crystal & space group & case & theory & remark & result \\
\hline
Ta$_{2}$W$_{3}$S$_{5}$Se$_{5}$ & Cm, no. 8 & S$_\text{Se}^{0}$ (site 1 of 5), 30-atom simulation cell & r2SCAN+D3(BJ)-ATM & - & density of electronic states g(E) within roughly 0.4 eV on either side of the Fermi level 0.223 states/eV per atom \\
LaPd$_{2}$SbP & P4/nmm, no. 129 & - & PBEsol & without LO-TO splitting & ω$_{max}$(Γ) 303 cm^-1 \\
Hf4ZrN4 & I4/m & - & HSE06 & - & density of electronic states g(E) within roughly 0.4 eV on either side of the Fermi level 0.310 states/eV per atom \\
CaB$_{2}$N$_{4}$H$_{16}$ & C2/m, no. 12 & Si$_\text{B}$, 1/6 substitution & rVV10 & - & net spin magnetisation per cell 1 μB; highest spin moment of any atom 0.070 μB \\
Sr2Mn2SnO8 & C2/m & (110) surface, 10.4 Å film & r2SCAN+rVV10 & - & highest spin moment of any atom 2.606 μB \\
GeBi$_{4}$STe$_{6}$ & P-3m1, no. 164 & Sn$_\text{Bi}$ (next to 6 Te), 1/12 substitution & PET-OMAD-S (machine-learned potential) & doubtful: it includes the strain energy of another functional's geometry & substitution energy E$_{sub}$ 0.0 eV \\
MgPd$_{3}$Au$_{3}$ & P6$_{3}$/m, no. 176 & - & PBEsol & - & bulk modulus B 160 GPa \\
Ag$_{14}$GaSn & Amm2, no. 38 & Ag$_\text{i}^{0}$, 32-site supercell, all Δμ = 0 relative to the elemental phases & r2SCAN & - & defect formation enthalpy ΔH$_{f}$ 1.8 eV \\